DFT results

We ran DFT (PBEsol) on a (010) slab of PtNi<sub>2</sub> (C2/m) (5.5 Å thick film) and found that its magnetic moment is 0.6 μB per atom.

We ran DFT (LDA) on arsenic replacing phosphorus (As<sub>P</sub>) in Cu<sub>2</sub>PS<sub>4</sub> (I-42m) (site fraction 1/8) and found that its density of states within about 0.4 eV of the Fermi level is 0.681 states/eV per atom.